{"formula": "Nb_2/NiAl(110) (clean surface)", "case": "lowest form found, unreacted with the surface", "xc": "r2SCAN+rVV10", "remark": "this method missed its lab check", "binding energy per atom against isolated adatoms (positive if bound) [eV]": 0.58, "energy to detach one atom as an isolated adatom [eV]": 1.16, "energy per atom relative to the bulk metal [eV]": 1.88, "binding energy per atom against free atoms (positive if bound) [eV]": 4.88}
{"formula": "a 6-atom Nb cluster on monolayer WSe2", "case": "lowest form found, unreacted with the surface", "xc": "rev-vdW-DF2", "remark": "the same calculation in r2SCAN+rVV10 missed its lab check; the intact adatom is only metastable", "binding energy per atom against isolated adatoms (positive if bound) [eV]": 2.95, "energy to detach one atom as an isolated adatom [eV]": 3.78}